Calculated properties

At the r2SCAN+U level, Li2CuVO4 in Imma shows a relative volume increase over the lattice with all lithium extracted of 2.2 %, an average voltage for complete lithium deintercalation of 3.75 V, a mean Li–host binding energy of 3.75 eV and an energy of the fully Li-extracted structure relative to competing phases of 255 meV/atom.
At the r2SCAN+U level, cubic Li$_2$NiMn$_3$O$_8$ (lithium nickel manganese oxide) in P4$_3$32, No. 212 shows a relative volume increase over the lattice with all lithium extracted of 6.2 %, an average voltage for complete lithium deintercalation of 4.85 V, a mean Li–host binding energy of 4.85 eV, an energy of the fully Li-extracted structure relative to competing phases of 120 meV/atom and a maximum lattice strain upon complete lithium deintercalation of 2.0 %.